Calculated properties

At the PBEsol level, the neutral As_Zn defect in chalcopyrite ZnSiAs2 (relative to the pure elements, supercell of 32 atoms) shows an E_form of 2.5 eV.
At the PBE+D3(BJ) level, a sheet of 3R-MoSe2 (R3m) (1 layer) shows an E_f of -0.6 eV per atom.
According to PET-OMAD-S+D3(BJ) (machine-learned potential), HfSn2S5Se (Cm) has an E_f of -0.9 eV per atom.
According to MACE-MPA-0+D3(BJ) (machine-learned potential), Hf2SnSiO8 (I-4m2) has an E_f of -3.0 eV per atom.
At the PBEsol level, In4GaTe5 (C2/m) shows a DOS within ~0.2 eV of EF of 0.431 states/eV per atom.
At the PET-MAD-S 1.6 (machine-learned potential) level, Zn5S3Se2 (R3m) shows an E_f of -1.0 eV per atom.
According to PBE, the Zn_Ga defect (site 2 of 4) in GaAlN2 (P3m1) (x_Zn = 25%) has a calculated largest eigenvalue gap in the neighborhood of the Fermi level of 1.963 eV and a calculated HOMO-LUMO gap of 0.000 eV.
According to PBEsol, the Cd_Al defect in ZrZn2Al (P4/mmm) (x_Cd = 12.5%) has a DOS within ~0.4 eV of EF of 0.386 states/eV per atom.
At the PW91 level, Sn4GeC3 (P-43m) shows a mean atomic volume of 20 Å3/atom.
According to r2SCAN, the (100) surface of Ti2SeS (Imm2) (10.0 Å film) has a DOS within ~0.2 eV of EF of 0.546 states/eV per atom.
According to LDA, the O_N defect (site 4 of 4) in Ti5Nb2C3N4 (R3m) (x_O = 8.33%) has a DOS within ~0.4 eV of EF of 0.349 states/eV per atom.
At the LDA level, a (10-10)-oriented FeBC surface (P6_3mc) (9.4-Å-thick slab) shows a DOS within ~0.2 eV of EF of 0.632 states/eV per atom, a spin polarisation of the electronic states near the Fermi level of -47.02 % and a largest on-site spin moment of 2.433 Bohr magnetons.
At the PBEsol level, Al3As2Sb (Imm2) shows a mean atomic volume of 25 Å3/atom.
At the PET-OMat-S (machine-learned potential) level, NiPt3GeSi3 (Pm) shows an E_f of -0.6 eV per atom.
At the PBE level, Mo3FeCo2B3 (Amm2) shows a calculated band-gap energy of 0.0 eV.
According to LDA, a (110)-oriented L10 PtZn surface (12.2-Å-thick slab) (remark: doubtful) has a DOS within ~0.2 eV of EF of 0.240 states/eV per atom.